Relaxed structures from a DFT study of Lu on W's site in free-standing monolayer 2H-WSe2

They can include metastable forms and reference structures, such as a clean host or a free molecule. Learned potentials proposed many of the starting structures, and made any amorphous part.

A slab (LuSe72W35, net moment 3 μB), relaxed in HSE06:
108
Lattice="19.7233 0 0 -9.8616 17.0809 0 0 0 19" pbc="T T F"
Se 6.581 1.9 7.839
Se 9.862 1.901 7.835
Se 13.142 1.9 7.837
Se 0 2.087 7.798
Se 4.936 4.749 7.839
Se 8.22 4.745 7.84
Se 11.503 4.746 7.839
Se 14.788 4.75 7.838
Se -1.66 4.826 7.817
Se 1.661 4.826 7.818
Se -3.292 7.611 7.834
Se 0.001 7.62 7.837
Se 3.294 7.61 7.835
Se 6.577 7.589 7.836
Se 9.862 7.589 7.839
Se 13.146 7.59 7.835
Se -4.916 10.424 7.834
Se -1.637 10.441 7.832
Se 1.639 10.441 7.833
Se 4.918 10.423 7.835
Se 8.217 10.431 7.838
Se 11.507 10.431 7.838
Se -6.511 13.23 7.817
Se 6.513 13.229 7.816
Se -3.262 13.27 7.837
Se 0.001 13.278 7.832
Se 3.263 13.27 7.836
Se -8.053 16.037 7.798
Se 8.056 16.037 7.797
Se -4.851 16.105 7.818
Se -1.624 16.127 7.834
Se 1.624 16.127 7.834
Se 4.852 16.105 7.816
Se 3.275 1.89 7.872
Se 16.449 1.891 7.87
Se 9.863 13.299 7.87
Lu 0.001 0 9.5
W 9.862 0.003 9.5
W 8.223 2.846 9.501
W 11.501 2.846 9.5
W 4.941 2.852 9.502
W 14.783 2.852 9.499
W -1.657 2.983 9.5
W 1.657 2.982 9.501
W -3.298 5.724 9.5
W 0 5.731 9.501
W 3.299 5.724 9.502
W 6.577 5.697 9.501
W 9.862 5.693 9.501
W 13.147 5.697 9.5
W 4.934 8.538 9.501
W 8.216 8.537 9.501
W 11.508 8.537 9.5
W 14.79 8.539 9.5
W -1.646 8.556 9.5
W 1.648 8.556 9.501
W -6.553 11.362 9.5
W -3.274 11.376 9.5
W 0.001 11.387 9.5
W 3.276 11.376 9.5
W 6.554 11.362 9.5
W 9.862 11.376 9.5
W -8.106 14.154 9.5
W -4.897 14.215 9.5
W -1.627 14.229 9.5
W 1.629 14.229 9.5
W 4.898 14.215 9.499
W 8.108 14.154 9.5
W -6.449 17.024 9.501
W 6.45 17.024 9.499
W -3.254 17.075 9.501
W 3.255 17.075 9.499
Se 3.275 1.89 11.131
Se 16.448 1.89 11.129
Se 9.862 13.299 11.13
Se 6.582 1.9 11.163
Se 9.863 1.901 11.165
Se 13.143 1.9 11.162
Se 0 2.086 11.203
Se 4.936 4.749 11.164
Se 8.22 4.745 11.162
Se 11.504 4.745 11.161
Se 14.787 4.749 11.162
Se -1.66 4.826 11.184
Se 1.66 4.826 11.184
Se -3.293 7.611 11.166
Se 0 7.62 11.165
Se 3.293 7.611 11.167
Se 6.578 7.59 11.166
Se 9.862 7.589 11.162
Se 13.146 7.59 11.165
Se -4.916 10.423 11.166
Se -1.637 10.441 11.168
Se 1.639 10.441 11.168
Se 4.918 10.424 11.166
Se 8.217 10.431 11.163
Se 11.507 10.431 11.162
Se -6.511 13.23 11.184
Se 6.513 13.23 11.183
Se -3.261 13.27 11.164
Se 0.001 13.279 11.168
Se 3.263 13.271 11.163
Se -8.055 16.037 11.203
Se 8.055 16.038 11.202
Se -4.851 16.105 11.184
Se -1.623 16.127 11.166
Se 1.625 16.127 11.165
Se 4.853 16.106 11.182

A slab (LuSe72W35, net moment 1 μB), relaxed in HSE06:
108
Lattice="19.7233 0 0 -9.8616 17.0809 0 0 0 19" pbc="T T F"
Se 6.581 1.901 7.84
Se 9.862 1.901 7.835
Se 13.141 1.901 7.837
Se 0.001 2.087 7.803
Se 4.936 4.749 7.839
Se 8.22 4.746 7.84
Se 11.503 4.746 7.838
Se -1.661 4.826 7.822
Se 1.662 4.827 7.82
Se 14.787 4.75 7.837
Se -3.293 7.611 7.834
Se 0 7.621 7.837
Se 3.293 7.611 7.835
Se 6.577 7.589 7.837
Se 9.862 7.589 7.839
Se 13.146 7.59 7.836
Se -4.916 10.422 7.834
Se -1.637 10.44 7.833
Se 1.639 10.44 7.833
Se 4.916 10.422 7.834
Se 8.217 10.43 7.837
Se 11.506 10.431 7.839
Se -6.508 13.227 7.818
Se 6.512 13.227 7.818
Se -3.26 13.269 7.837
Se 0.001 13.278 7.832
Se 3.261 13.269 7.835
Se -8.044 16.032 7.801
Se 8.055 16.036 7.801
Se -4.847 16.104 7.818
Se -1.622 16.127 7.834
Se 1.623 16.127 7.832
Se 4.851 16.106 7.82
Se 3.276 1.888 7.871
Se 16.446 1.893 7.864
Se 9.865 13.299 7.869
W 9.863 0.003 9.5
W 8.223 2.847 9.501
W 11.501 2.848 9.499
W 4.939 2.852 9.502
W 14.784 2.851 9.499
W -1.662 2.974 9.5
W 1.656 2.98 9.501
W -3.301 5.727 9.5
W 0.001 5.734 9.501
W 3.301 5.725 9.502
W 6.577 5.696 9.501
W 9.862 5.694 9.501
W 13.146 5.697 9.5
W 4.933 8.539 9.501
W 8.217 8.537 9.501
W 11.507 8.536 9.5
W 14.79 8.538 9.5
W -1.646 8.555 9.501
W 1.647 8.556 9.501
W -6.552 11.36 9.5
W -3.274 11.375 9.5
W 0.001 11.387 9.5
W 3.275 11.376 9.5
W 6.553 11.359 9.5
W 9.86 11.377 9.5
W -8.105 14.149 9.5
W -4.895 14.213 9.501
W -1.627 14.229 9.5
W 1.629 14.229 9.499
W 4.896 14.212 9.499
W 8.108 14.156 9.499
W -6.443 17.025 9.501
W 6.455 17.032 9.498
Lu -9.854 17.076 9.499
W -3.252 17.075 9.501
W 3.251 17.076 9.498
Se 3.276 1.888 11.132
Se 16.445 1.892 11.133
Se 9.863 13.3 11.13
Se 6.582 1.9 11.163
Se 9.863 1.901 11.164
Se 13.142 1.9 11.161
Se 0 2.086 11.198
Se 4.936 4.749 11.165
Se 8.221 4.745 11.162
Se 11.503 4.746 11.161
Se 14.786 4.749 11.162
Se -1.662 4.825 11.179
Se 1.661 4.827 11.183
Se -3.293 7.611 11.167
Se 0 7.621 11.166
Se 3.293 7.611 11.168
Se 6.577 7.59 11.165
Se 9.862 7.589 11.162
Se 13.146 7.589 11.165
Se -4.916 10.422 11.167
Se -1.637 10.441 11.168
Se 1.639 10.441 11.168
Se 4.917 10.423 11.167
Se 8.216 10.431 11.163
Se 11.506 10.431 11.162
Se -6.509 13.227 11.183
Se 6.512 13.228 11.18
Se -3.26 13.269 11.164
Se 0.001 13.279 11.168
Se 3.262 13.27 11.164
Se -8.047 16.033 11.199
Se 8.054 16.036 11.196
Se -4.847 16.104 11.184
Se -1.621 16.127 11.167
Se 1.624 16.127 11.166
Se 4.852 16.107 11.176

A slab (LuSe72W35, net moment 1 μB), relaxed in HSE06:
108
Lattice="19.7233 0 0 -9.8616 17.0809 0 0 0 19" pbc="T T F"
Se 6.581 1.9 7.838
Se 9.862 1.901 7.836
Se 13.141 1.9 7.838
Se 0.001 2.087 7.803
Se 4.936 4.749 7.837
Se 8.22 4.746 7.839
Se 11.503 4.746 7.838
Se 14.786 4.75 7.838
Se -1.662 4.826 7.821
Se 1.661 4.828 7.818
Se -3.293 7.612 7.833
Se 0 7.621 7.835
Se 3.293 7.612 7.833
Se 6.577 7.59 7.836
Se 9.862 7.589 7.839
Se 13.146 7.59 7.835
Se -4.916 10.422 7.834
Se -1.638 10.441 7.832
Se 1.638 10.441 7.832
Se 4.916 10.423 7.834
Se 8.216 10.431 7.838
Se 11.506 10.431 7.839
Se -6.509 13.227 7.817
Se 6.511 13.228 7.819
Se -3.26 13.269 7.836
Se 0.001 13.279 7.832
Se 3.261 13.27 7.835
Se -8.046 16.033 7.801
Se 8.055 16.036 7.804
Se -4.847 16.104 7.817
Se -1.622 16.127 7.834
Se 1.623 16.127 7.833
Se 4.851 16.106 7.822
Se 3.276 1.888 7.87
Se 16.445 1.892 7.866
Se 9.864 13.3 7.87
W 9.862 0.003 9.5
W 8.223 2.847 9.5
W 11.501 2.848 9.5
W 4.939 2.852 9.5
W 14.784 2.851 9.5
W -1.662 2.975 9.5
W 1.656 2.981 9.5
W -3.301 5.727 9.5
W 0.001 5.735 9.5
W 3.3 5.726 9.5
W 6.577 5.696 9.5
W 9.861 5.694 9.5
W 13.146 5.697 9.5
W 4.933 8.539 9.5
W 8.217 8.537 9.5
W 11.507 8.536 9.5
W 14.79 8.538 9.5
W -1.647 8.556 9.5
W 1.647 8.556 9.5
W -6.552 11.36 9.5
W -3.274 11.375 9.5
W 0 11.387 9.5
W 3.275 11.377 9.5
W 6.553 11.359 9.5
W 9.86 11.377 9.5
W -8.105 14.149 9.5
W -4.895 14.213 9.5
W -1.627 14.229 9.5
W 1.629 14.229 9.5
W 4.895 14.212 9.5
W 8.107 14.156 9.5
W -6.444 17.025 9.5
W 6.454 17.032 9.5
Lu -9.855 17.077 9.5
W -3.252 17.075 9.5
W 3.251 17.076 9.5
Se 3.276 1.889 11.13
Se 16.445 1.893 11.134
Se 9.864 13.3 11.13
Se 6.581 1.9 11.162
Se 9.862 1.901 11.165
Se 13.141 1.9 11.162
Se 0.001 2.087 11.196
Se 4.936 4.749 11.162
Se 8.22 4.746 11.161
Se 11.503 4.746 11.162
Se 14.787 4.75 11.162
Se -1.661 4.826 11.179
Se 1.661 4.828 11.181
Se -3.293 7.612 11.167
Se 0 7.621 11.165
Se 3.293 7.611 11.166
Se 6.577 7.59 11.164
Se 9.862 7.589 11.161
Se 13.146 7.59 11.165
Se -4.916 10.422 11.166
Se -1.638 10.441 11.168
Se 1.638 10.441 11.168
Se 4.916 10.423 11.167
Se 8.216 10.431 11.163
Se 11.506 10.431 11.162
Se -6.509 13.227 11.183
Se 6.511 13.228 11.182
Se -3.26 13.269 11.164
Se 0.001 13.278 11.168
Se 3.261 13.27 11.165
Se -8.046 16.033 11.199
Se 8.055 16.037 11.197
Se -4.847 16.104 11.183
Se -1.622 16.127 11.167
Se 1.623 16.127 11.167
Se 4.851 16.107 11.179

A slab (LuSe72W35, charge +2, net moment 1 μB), relaxed in HSE06:
108
Lattice="19.7233 0 0 -9.8616 17.0809 0 0 0 19" pbc="T T F"
Se 6.588 1.902 7.836
Se 9.862 1.903 7.83
Se 13.146 1.903 7.836
Se -0.003 2.109 7.812
Se 8.223 4.745 7.835
Se 11.505 4.744 7.839
Se 14.787 4.747 7.836
Se 1.668 4.833 7.818
Se 4.942 4.753 7.836
Se -1.661 4.853 7.801
Se -3.295 7.612 7.837
Se 0.004 7.627 7.837
Se 3.296 7.613 7.83
Se 6.58 7.586 7.829
Se 9.863 7.586 7.839
Se 13.147 7.587 7.828
Se -4.916 10.419 7.837
Se -1.636 10.443 7.827
Se 1.636 10.441 7.828
Se 4.917 10.416 7.836
Se 8.221 10.427 7.836
Se 11.505 10.426 7.837
Se -6.491 13.212 7.8
Se 6.487 13.208 7.797
Se -3.256 13.27 7.837
Se -0.002 13.278 7.828
Se 3.254 13.266 7.839
Se -8.039 16.018 7.812
Se 8.032 16.02 7.834
Se -4.844 16.106 7.818
Se -1.621 16.129 7.83
Se 1.619 16.131 7.836
Se 4.824 16.093 7.798
Se 3.289 1.896 7.859
Se 16.469 1.878 7.88
Se 9.862 13.317 7.879
Lu 0.028 0.014 9.498
W 9.858 0.011 9.501
W 8.228 2.848 9.501
W 11.502 2.841 9.501
W 14.791 2.85 9.501
W 4.946 2.854 9.5
W -1.646 3.036 9.5
W 1.68 2.981 9.5
W -3.297 5.716 9.501
W -0.004 5.732 9.5
W 3.305 5.73 9.5
W 6.583 5.698 9.5
W 9.862 5.69 9.501
W 13.15 5.7 9.501
W 4.939 8.53 9.5
W 8.212 8.535 9.5
W 11.514 8.532 9.501
W 14.782 8.532 9.501
W -1.646 8.563 9.501
W 1.653 8.56 9.501
W -6.561 11.365 9.501
W -3.269 11.373 9.501
W 0 11.388 9.501
W 3.27 11.369 9.501
W 6.561 11.364 9.5
W 9.863 11.377 9.5
W -8.058 14.131 9.5
W 8.054 14.118 9.5
W -4.902 14.209 9.5
W -1.623 14.232 9.501
W 1.62 14.229 9.501
W 4.902 14.215 9.5
W -6.441 17.041 9.5
W 6.398 16.992 9.5
W -3.249 17.076 9.5
W 3.262 17.078 9.501
Se 3.289 1.896 11.141
Se 16.47 1.878 11.12
Se 9.861 13.317 11.12
Se 6.587 1.902 11.164
Se 9.862 1.903 11.171
Se 13.146 1.903 11.165
Se -0.003 2.108 11.187
Se 8.223 4.745 11.166
Se 11.504 4.744 11.162
Se 14.787 4.747 11.166
Se 1.668 4.832 11.182
Se 4.942 4.752 11.165
Se -1.661 4.852 11.2
Se -3.294 7.612 11.166
Se 0.004 7.627 11.164
Se 3.297 7.613 11.171
Se 6.58 7.586 11.172
Se 9.862 7.586 11.162
Se 13.147 7.587 11.175
Se -4.916 10.419 11.165
Se -1.636 10.443 11.175
Se 1.637 10.441 11.174
Se 4.917 10.416 11.165
Se 8.22 10.427 11.165
Se 11.505 10.426 11.165
Se -6.491 13.213 11.201
Se 6.488 13.209 11.203
Se -3.257 13.27 11.164
Se -0.002 13.279 11.174
Se 3.255 13.266 11.162
Se -8.039 16.018 11.186
Se 8.033 16.02 11.165
Se -4.844 16.107 11.182
Se -1.621 16.129 11.171
Se 1.619 16.131 11.166
Se 4.825 16.093 11.202

A slab (LuSe72W35, charge -1, net moment 2 μB), relaxed in r2SCAN+rVV10:
108
Lattice="19.7951 0 0 -9.8975 17.143 0 0 0 19" pbc="T T F"
Se 6.601 1.903 7.836
Se 9.898 1.903 7.834
Se 13.194 1.903 7.834
Se 0.001 2.08 7.802
Se -1.664 4.841 7.815
Se 1.665 4.842 7.814
Se 4.95 4.76 7.838
Se 8.248 4.759 7.838
Se 11.547 4.759 7.838
Se 14.846 4.761 7.837
Se -3.305 7.638 7.832
Se 0 7.648 7.834
Se 3.306 7.638 7.833
Se 6.6 7.615 7.836
Se 9.898 7.613 7.835
Se 13.196 7.615 7.835
Se -4.937 10.465 7.829
Se -1.645 10.479 7.831
Se 1.646 10.479 7.831
Se 4.938 10.465 7.828
Se 8.245 10.465 7.838
Se 11.551 10.465 7.838
Se -6.565 13.293 7.837
Se -3.28 13.317 7.833
Se 0 13.325 7.83
Se 3.281 13.317 7.832
Se 6.567 13.293 7.836
Se 9.898 13.319 7.837
Se -8.105 16.112 7.793
Se 8.108 16.113 7.793
Se -4.876 16.163 7.818
Se -1.632 16.181 7.833
Se 1.633 16.181 7.832
Se 4.878 16.164 7.817
Se 3.279 1.89 7.871
Se 16.516 1.891 7.868
W 4.953 2.854 9.501
W 8.25 2.852 9.501
W 11.546 2.853 9.5
W 14.842 2.854 9.5
W -1.659 2.989 9.5
W 1.657 2.992 9.501
W -3.308 5.745 9.5
W 3.309 5.744 9.501
W 6.597 5.713 9.501
W 9.898 5.711 9.501
W 13.198 5.713 9.501
W 0.001 5.753 9.501
W -4.95 8.574 9.501
W -1.652 8.587 9.501
W 1.653 8.587 9.501
W 4.951 8.574 9.501
W 8.249 8.562 9.501
W 11.547 8.562 9.501
W -6.574 11.399 9.501
W -3.291 11.418 9.501
W 0.001 11.428 9.501
W 3.292 11.418 9.5
W 6.575 11.399 9.5
W 9.898 11.419 9.5
W 8.22 14.22 9.5
W 11.576 14.218 9.5
W -4.913 14.27 9.501
W -1.637 14.275 9.501
W 1.639 14.275 9.5
W 4.914 14.27 9.5
W -6.497 17.071 9.501
W -3.269 17.135 9.501
W 0.001 17.14 9.5
W 3.269 17.136 9.5
W 6.5 17.073 9.499
Lu 9.9 17.129 9.499
Se 3.278 1.889 11.131
Se 16.516 1.89 11.131
Se 6.601 1.902 11.167
Se 9.898 1.903 11.167
Se 13.194 1.902 11.165
Se 0 2.079 11.198
Se -1.664 4.84 11.186
Se 1.665 4.841 11.188
Se 4.95 4.76 11.165
Se 8.248 4.759 11.164
Se 11.548 4.759 11.164
Se 14.846 4.76 11.164
Se -3.305 7.638 11.169
Se 0 7.648 11.168
Se 3.306 7.638 11.169
Se 6.6 7.615 11.167
Se 9.898 7.613 11.167
Se 13.196 7.615 11.166
Se -4.937 10.465 11.173
Se -1.645 10.479 11.17
Se 1.646 10.48 11.17
Se 4.938 10.466 11.173
Se 8.245 10.465 11.163
Se 11.55 10.465 11.163
Se -6.565 13.294 11.165
Se -3.28 13.317 11.169
Se 0.001 13.326 11.171
Se 3.281 13.317 11.168
Se 6.567 13.294 11.163
Se 9.898 13.319 11.164
Se -8.107 16.112 11.207
Se 8.108 16.113 11.205
Se -4.876 16.163 11.184
Se -1.632 16.181 11.168
Se 1.634 16.181 11.168
Se 4.878 16.164 11.181

A slab (LuSe72W35, charge -1), relaxed in r2SCAN+rVV10:
108
Lattice="19.7951 0 0 -9.8975 17.143 0 0 0 19" pbc="T T F"
Se 6.6 1.905 7.834
Se 9.895 1.905 7.832
Se 13.19 1.905 7.835
Se -0.002 2.087 7.82
Se -1.672 4.839 7.826
Se 1.667 4.839 7.826
Se 4.95 4.762 7.834
Se 8.247 4.76 7.833
Se 11.544 4.76 7.833
Se 14.84 4.762 7.834
Se -3.306 7.639 7.826
Se -0.002 7.649 7.827
Se 3.301 7.639 7.826
Se 6.598 7.615 7.833
Se 9.895 7.615 7.833
Se 13.193 7.615 7.833
Se -4.935 10.459 7.826
Se -1.646 10.477 7.828
Se 1.642 10.477 7.827
Se 4.93 10.46 7.826
Se 8.245 10.469 7.835
Se 11.545 10.468 7.835
Se -6.544 13.275 7.827
Se -3.275 13.315 7.828
Se -0.002 13.325 7.827
Se 3.27 13.315 7.828
Se 6.539 13.275 7.827
Se -8.091 16.096 7.817
Se 8.086 16.095 7.818
Se -4.873 16.166 7.826
Se -1.631 16.181 7.826
Se 1.626 16.182 7.827
Se 4.868 16.166 7.825
Se 3.286 1.895 7.855
Se 16.505 1.894 7.856
Se 9.895 13.341 7.853
W 4.946 2.855 9.498
W 8.248 2.856 9.498
W 11.542 2.856 9.498
W 14.845 2.855 9.499
W -1.667 2.964 9.499
W 1.663 2.964 9.499
W 6.598 5.713 9.497
W 9.895 5.712 9.498
W 13.192 5.713 9.498
W -3.318 5.752 9.498
W -0.002 5.763 9.498
W 3.314 5.752 9.498
W -4.949 8.571 9.498
W -1.653 8.585 9.498
W 1.649 8.585 9.497
W 4.945 8.571 9.497
W 8.246 8.565 9.498
W 11.544 8.565 9.498
W -6.574 11.392 9.498
W -3.289 11.417 9.498
W -0.002 11.427 9.497
W 3.284 11.417 9.498
W 6.569 11.392 9.498
W 9.895 11.426 9.499
W -8.168 14.215 9.499
W 8.163 14.214 9.499
W -4.908 14.259 9.498
W -1.637 14.277 9.498
W 1.633 14.277 9.498
W 4.903 14.259 9.498
W -6.499 17.098 9.499
W -3.259 17.135 9.498
W -0.002 17.139 9.498
W 3.255 17.135 9.498
W 6.493 17.098 9.5
Lu 9.895 17.138 9.501
Se 3.287 1.895 11.142
Se 16.504 1.895 11.143
Se 9.895 13.34 11.145
Se 6.601 1.905 11.162
Se 9.895 1.905 11.163
Se 13.19 1.905 11.162
Se -0.002 2.088 11.18
Se -1.672 4.84 11.171
Se 1.668 4.84 11.171
Se 4.951 4.763 11.162
Se 8.247 4.76 11.162
Se 11.543 4.76 11.162
Se 14.84 4.763 11.162
Se -3.306 7.639 11.169
Se -0.002 7.649 11.168
Se 3.302 7.639 11.169
Se 6.598 7.615 11.162
Se 9.895 7.615 11.163
Se 13.193 7.615 11.163
Se -4.934 10.459 11.17
Se -1.646 10.477 11.167
Se 1.641 10.477 11.167
Se 4.93 10.459 11.169
Se 8.245 10.468 11.162
Se 11.546 10.468 11.162
Se -6.543 13.274 11.17
Se -3.274 13.315 11.168
Se -0.002 13.325 11.168
Se 3.269 13.315 11.168
Se 6.538 13.274 11.17
Se -8.089 16.095 11.183
Se 8.084 16.094 11.183
Se -4.872 16.166 11.171
Se -1.631 16.181 11.169
Se 1.626 16.181 11.169
Se 4.867 16.165 11.172

A slab (LuSe72W35, charge -1, net moment 2 μB), relaxed in HSE06:
108
Lattice="19.7233 0 0 -9.8616 17.0809 0 0 0 19" pbc="T T F"
Se 6.577 1.897 7.837
Se 9.862 1.898 7.837
Se 13.146 1.897 7.839
Se 0.001 2.087 7.802
Se 4.932 4.746 7.837
Se 8.218 4.743 7.839
Se 11.506 4.743 7.84
Se 14.792 4.745 7.84
Se -1.658 4.83 7.816
Se 1.658 4.832 7.814
Se -3.294 7.614 7.834
Se 0 7.626 7.835
Se 3.294 7.615 7.833
Se 6.576 7.589 7.836
Se 9.862 7.586 7.836
Se 13.148 7.589 7.837
Se -4.919 10.429 7.83
Se -1.64 10.444 7.833
Se 1.64 10.445 7.833
Se 4.92 10.43 7.83
Se 8.215 10.428 7.84
Se 11.509 10.428 7.84
Se -6.542 13.247 7.839
Se 6.542 13.246 7.84
Se -3.269 13.27 7.835
Se 0 13.28 7.833
Se 3.269 13.271 7.835
Se 9.862 13.269 7.84
Se -8.066 16.049 7.79
Se 8.066 16.049 7.794
Se -4.855 16.104 7.817
Se -1.625 16.124 7.835
Se 1.627 16.124 7.836
Se 4.856 16.105 7.822
Se 3.265 1.883 7.876
Se 16.456 1.883 7.877
W 9.862 -0.001 9.5
W 4.937 2.847 9.498
W 8.22 2.844 9.499
W 11.503 2.844 9.5
W 14.786 2.847 9.501
W -1.653 2.99 9.5
W 1.652 2.993 9.499
W -3.297 5.728 9.499
W 0.001 5.74 9.499
W 3.297 5.728 9.498
W 6.573 5.694 9.498
W 9.862 5.692 9.498
W 13.15 5.694 9.499
W -4.932 8.545 9.499
W 4.933 8.546 9.498
W 8.219 8.531 9.498
W 11.505 8.531 9.498
W -1.647 8.559 9.499
W 1.647 8.559 9.498
W -6.55 11.359 9.499
W -3.279 11.378 9.499
W 0 11.389 9.499
W 3.28 11.378 9.499
W 6.55 11.358 9.499
W 9.862 11.376 9.499
W -4.895 14.221 9.5
W -1.632 14.225 9.499
W 1.632 14.225 9.5
W 4.895 14.22 9.501
W 8.192 14.162 9.501
W 11.533 14.162 9.5
W -6.465 17.006 9.499
W 6.468 17.008 9.503
W -3.256 17.074 9.499
W 3.255 17.075 9.502
Lu 9.864 17.063 9.501
Se 3.266 1.883 11.121
Se 16.457 1.885 11.125
Se 6.577 1.898 11.16
Se 9.861 1.898 11.162
Se 13.145 1.898 11.163
Se 0.001 2.088 11.198
Se 4.932 4.746 11.158
Se 8.218 4.743 11.158
Se 11.505 4.744 11.159
Se 14.791 4.747 11.16
Se -1.658 4.831 11.183
Se 1.659 4.832 11.183
Se -3.294 7.615 11.164
Se 0 7.626 11.162
Se 3.294 7.615 11.163
Se 6.576 7.589 11.16
Se 9.862 7.586 11.161
Se 13.148 7.589 11.16
Se -4.919 10.429 11.168
Se -1.64 10.444 11.165
Se 1.64 10.444 11.165
Se 4.92 10.429 11.168
Se 8.215 10.426 11.158
Se 11.509 10.427 11.158
Se -6.542 13.246 11.16
Se 6.543 13.245 11.161
Se -3.269 13.27 11.164
Se 0 13.279 11.166
Se 3.268 13.27 11.165
Se 9.863 13.268 11.16
Se -8.064 16.05 11.209
Se 8.068 16.048 11.21
Se -4.855 16.105 11.181
Se -1.626 16.124 11.164
Se 1.625 16.124 11.165
Se 4.855 16.104 11.182

A slab (LuSe72W35, charge -1), relaxed in HSE06:
108
Lattice="19.7233 0 0 -9.8616 17.0809 0 0 0 19" pbc="T T F"
Se 6.581 1.9 7.841
Se 9.862 1.9 7.839
Se 13.144 1.9 7.84
Se 0 2.099 7.822
Se 4.936 4.749 7.84
Se 8.22 4.745 7.839
Se 11.504 4.745 7.839
Se 14.788 4.748 7.84
Se -1.665 4.831 7.83
Se 1.666 4.828 7.832
Se -3.292 7.615 7.832
Se 0 7.625 7.834
Se 3.292 7.615 7.832
Se 6.576 7.59 7.84
Se 9.862 7.588 7.839
Se 13.147 7.59 7.839
Se -4.914 10.423 7.832
Se -1.638 10.442 7.834
Se 1.637 10.442 7.834
Se 4.913 10.422 7.832
Se 8.216 10.431 7.84
Se 11.506 10.431 7.841
Se -6.516 13.226 7.833
Se 6.514 13.225 7.833
Se -3.26 13.269 7.834
Se -0.001 13.278 7.834
Se 3.259 13.268 7.834
Se -8.043 16.03 7.814
Se 8.043 16.03 7.82
Se -4.85 16.109 7.832
Se -1.622 16.124 7.832
Se 1.621 16.124 7.833
Se 4.846 16.107 7.83
Se 3.279 1.892 7.86
Se 16.449 1.89 7.863
Se 9.862 13.293 7.859
W 4.933 2.848 9.5
W 8.222 2.849 9.5
W 11.503 2.848 9.5
W 14.792 2.847 9.5
W -1.657 2.964 9.5
W 1.662 2.958 9.5
W -3.305 5.735 9.5
W 0 5.747 9.5
W 3.305 5.736 9.5
W 6.578 5.694 9.501
W 9.862 5.693 9.501
W 13.146 5.694 9.5
W -4.929 8.542 9.5
W 4.928 8.542 9.501
W 8.219 8.536 9.501
W 11.505 8.535 9.501
W -1.645 8.557 9.5
W 1.645 8.557 9.501
W 6.546 11.35 9.501
W -6.547 11.351 9.501
W -3.275 11.377 9.501
W 0 11.387 9.501
W 3.274 11.377 9.501
W 9.861 11.384 9.501
W -8.135 14.161 9.5
W -4.887 14.208 9.501
W -1.629 14.227 9.501
W 1.628 14.227 9.501
W 4.885 14.207 9.501
W 8.134 14.161 9.5
W -6.469 17.042 9.5
W 6.466 17.033 9.5
Lu -9.854 17.074 9.5
W -3.243 17.074 9.501
W -0.001 17.079 9.501
W 3.242 17.075 9.5
Se 3.279 1.892 11.14
Se 16.449 1.89 11.137
Se 9.862 13.293 11.142
Se 6.58 1.9 11.16
Se 9.862 1.9 11.162
Se 13.144 1.9 11.161
Se 0 2.099 11.178
Se 4.936 4.749 11.161
Se 8.22 4.745 11.162
Se 11.504 4.745 11.162
Se 14.788 4.747 11.161
Se -1.665 4.83 11.17
Se 1.665 4.827 11.169
Se -3.292 7.615 11.168
Se 0 7.625 11.167
Se 3.292 7.614 11.169
Se 6.576 7.59 11.162
Se 9.862 7.588 11.162
Se 13.147 7.59 11.162
Se -4.914 10.423 11.169
Se -1.638 10.442 11.167
Se 1.637 10.442 11.167
Se 4.913 10.422 11.169
Se 8.216 10.431 11.161
Se 11.506 10.431 11.16
Se -6.516 13.226 11.168
Se 6.514 13.225 11.168
Se -3.26 13.269 11.167
Se -0.001 13.278 11.168
Se 3.259 13.268 11.167
Se -8.044 16.031 11.186
Se 8.044 16.031 11.18
Se -4.85 16.109 11.169
Se -1.622 16.124 11.169
Se 1.621 16.124 11.168
Se 4.846 16.107 11.171
